r²SCAN+D3(BJ)-ATM run on Ag2ZrF6 (P-31m, No. 162) finished: static permittivity = 8.6
DFT (PBEsol) run on AgAlO2 (P63/mmc, No. 194), +3% uniaxial strain along [0001], other dimensions held finished: static permittivity = 11.0
r2SCAN meta-GGA run on LT-TiPtGe (remark: doubtful) finished: static permittivity = 22.5
DFT (PBEsol) run on BaTiP2O8 (P-3m1, No. 164) finished: static permittivity = 17.5
DFT (PBEsol) run on GaPS2Se2 (C2), on the lattice of InPS2Se2 finished: static permittivity = 9.4
DFT (PBEsol) run on CuAg2C3N3S3 (Cm) finished: static permittivity = 5.9
r2SCAN meta-GGA run on SrYInSnO6 (R3, No. 146) finished: static permittivity = 12.7
r2SCAN meta-GGA run on CsAg2RhF6 (R-3, No. 148), +0.8% uniaxial strain along [11-20] finished: static permittivity = 6.4
DFT (PBEsol) run on MgZn3Te4 (P-43m, No. 215), -3% biaxial strain in the (110) plane (remark: doubtful) finished: static permittivity = 10.4
r2SCAN meta-GGA run on Ca2ZnSSe2 (Cmc21) finished: static permittivity = 8.7
DFT (PBEsol) run on Mg2CdZnTe4 (Cm, No. 8), +1.5% uniaxial strain along [010], other dimensions held finished: static permittivity = 9.7
N12 run on LiCaIrH6 (F-43m, No. 216) finished: static permittivity = 10.9
DFT (PBEsol) run on A-La2O3 finished: static permittivity = 26.6; vs experiment: static permittivity 30 (approximate)
r²SCAN+D4 run on Ca2InPN4 (Pmn21, No. 31) finished: static permittivity = 11.0
DFT (PBEsol) run on enargite-type Cu3PS4, +1.6% biaxial strain in the (001) plane, other dimensions held (remark: doubtful) finished: static permittivity = 11.7
r2SCAN meta-GGA run on SrScAlTeSe3 (Aem2, No. 39) finished: static permittivity = 11.5